Computed values

When Au7Cu in No. 69 is calculated with HSE12s, the calculated VBM–CBM gap is 0.00 eV.
We ran HSE06 on NaGaS2 in No. 122 and found that its calculated Eg (direct) is 3.843 eV and its directional harmonic mean hole mass ⟨1/mh*⟩⁻¹ is 0.675 m0.
We ran PBEsol+D3(BJ) on Sn3S in No. 25 (remark: doubtful) and found that its DOS within ~0.2 eV of EF is 0.408 states/eV per atom and its mean magnitude of the group velocity on the Fermi surface is 6.788 10⁵ m/s.
When Fe5Ge2Si in No. 69 is calculated with r2SCAN (remark: not the ground state), the total magnetic moment per atom is 0.00 μB per atom.
We ran r2SCAN on MgCd4S4Se in Imm2 and found that its me* is 0.17 m0.
When Nd4Co3Ge8 in No. 25 is calculated with PBE, the unit-cell edge length a is 4.204 Å, the unit-cell parameter b is 4.256 Å and the lattice parameter c is 16.52 Å.
We ran HSE12s on PdCo2PtGe2 in No. 38 and found that its DOS within ~0.4 eV of EF is 0.239 states/eV per atom and its largest single-site spin moment (m_max) is 1.907 μ_B.
When La2PdZnSb2O2 in No. 115 is calculated with MACE-MPA-0 (machine-learned potential), the K0 is 79 GPa.